Computed values

Within RPBE//r2SCAN+rVV10, the etch step (*O)2SiF2 + H2O(g) → (*O)SiF2(OH) + *OH (H2O breaking the Si-O back bond; once the site has reacted with 1 HF) on amorphous SiO2 with 4.1 F per nm² (at the Si that starts bonded to F at 1.56, F at 1.57, O at 1.60 and O at 1.60 Å, whose 1.60 Å bond breaks, 1.45 nm² cell) (remark: r2SCAN+rVV10 missed its lab check on barriers; one patch of a glass that a learned potential made; one site of one small amorphous model; the surface is metastable, as it has a lower form) is found to have a barrier height ΔE‡ above the adsorbed pre-reaction complex of 1.10 eV, an energy of the transition state with respect to the infinitely separated reactants of 1.10 eV and a reverse barrier of 1.17 eV.